Calculated properties

| Compound | Space group | Method | Result |
|---|---|---|---|
| La₂Pd₄Pt₂Si | I4/mmm | r²SCAN | mean Bader basin volume (La) 19.3 Å³; mean Bader basin volume (Pd) 19.1 Å³; mean Bader basin volume (Pt) 22.6 Å³; mean Bader basin volume (Si) 9.8 Å³ |
| CdFePa₂O₈ | I-4 | r²SCAN | mean Bader basin volume (Cd) 14.5 Å³; mean Bader basin volume (Fe) 8.3 Å³; mean Bader basin volume (Pa) 14.9 Å³; mean Bader basin volume (O) 12.6 Å³ |
| Ag₂AlF₅ | Cmcm | r²SCAN | mean Bader basin volume (Ag) 18.7 Å³; mean Bader basin volume (Al) 3.0 Å³; mean Bader basin volume (F) 12.4 Å³ |
| Cs₂Na₃TlI₆ | C2/m | r²SCAN+rVV10 | mean Bader basin volume (Cs) 39.7 Å³; mean Bader basin volume (Na) 10.7 Å³; mean Bader basin volume (Tl) 36.1 Å³; mean Bader basin volume (I) 57.3 Å³ |
| K2Pd3PtSe6 | R-3m | r²SCAN+rVV10 | mean Bader basin volume (K) 21.8 Å³; mean Bader basin volume (Pd) 20.1 Å³; mean Bader basin volume (Pt) 17.5 Å³; mean Bader basin volume (Se) 29.2 Å³ |
| Au₄GaBi₂Sb | P2/m | r²SCAN | mean Bader basin volume (Au) 24.6 Å³; mean Bader basin volume (Ga) 14.9 Å³; mean Bader basin volume (Bi) 25.1 Å³; mean Bader basin volume (Sb) 21.7 Å³ |
| Mn2IrGe | P4/mmm | r²SCAN | mean Bader basin volume (Mn) 10.7 Å³; mean Bader basin volume (Ir) 19.9 Å³; mean Bader basin volume (Ge) 15.0 Å³ |
| HfZrPd₂Cu₂Ga₂ | P-4m2 | r²SCAN | mean Bader basin volume (Hf) 13.1 Å³; mean Bader basin volume (Zr) 13.4 Å³; mean Bader basin volume (Pd) 19.3 Å³; mean Bader basin volume (Cu) 14.5 Å³; mean Bader basin volume (Ga) 15.2 Å³ |
| CuGeIrS₄ | Imma | r²SCAN | mean Bader basin volume (Cu) 14.3 Å³; mean Bader basin volume (Ge) 11.1 Å³; mean Bader basin volume (Ir) 15.3 Å³; mean Bader basin volume (S) 20.3 Å³ |
| TaPdPtCu | I-4m2 | r²SCAN | mean Bader basin volume (Ta) 12.7 Å³; mean Bader basin volume (Pd) 15.6 Å³; mean Bader basin volume (Pt) 18.7 Å³; mean Bader basin volume (Cu) 11.5 Å³ |
| TlF | P4/nmm | r²SCAN+rVV10 | mean Bader basin volume (Tl) 26.9 Å³; mean Bader basin volume (F) 13.8 Å³ |
| HfRuIn₅ | P4/mmm | r²SCAN | mean Bader basin volume (Hf) 17.7 Å³; mean Bader basin volume (Ru) 20.7 Å³; mean Bader basin volume (In) 22.4 Å³ |
| Rh₃Ir₂Pt₄ | C2/m | r²SCAN | mean Bader basin volume (Rh) 13.2 Å³; mean Bader basin volume (Ir) 14.7 Å³; mean Bader basin volume (Pt) 15.4 Å³ |
| Mg₅Ni₄Ag | P4/mmm | r²SCAN | mean Bader basin volume (Mg) 5.5 Å³; mean Bader basin volume (Ni) 22.9 Å³; mean Bader basin volume (Ag) 26.7 Å³ |
| KLiO | Cmce | r²SCAN | mean Bader basin volume (K) 19.6 Å³; mean Bader basin volume (Li) 3.2 Å³; mean Bader basin volume (O) 20.9 Å³ |
| K₅NpO₆ | C2/m | r²SCAN | mean Bader basin volume (K) 20.0 Å³; mean Bader basin volume (Np) 13.4 Å³; mean Bader basin volume (O) 16.9 Å³ |